DFT results

Within r2SCANh, Al4Ge3O12 (P2_12_12) is found to have a V/N of 9.7 Å3/atom. AcPtGa3 (I4mm) was studied in r2SCAN meta-GGA, where its V/N equals 21.0 Å3/atom.